Calculated properties

- SiO<sub>2</sub> layer on the (111) surface of silicon, Si atom (bonded to 3 O at 1.62 to 1.64 Å and 1 Si at 2.45 Å; 1.3 Å from the defect's centre; 6.1 Å into the amorphous SiO2 from the interface) at an O vacancy (charge 0; 5.6 Å into the amorphous SiO2 from the interface) in a stack: HSE06 ΔSCF (remark: atoms' shifts narrowly missed their lab check; one small model of the interface; the frozen core made Si's shifts 12% too large in test molecules; includes this model's interface dipole) Si 2p BE shift (zero at the mean line inside defect-free Si) 3.00 eV